{"formula": "CoPt3Al4", "sg": "R3", "xc": "HSE06", "E_form [eV/atom]": -0.94}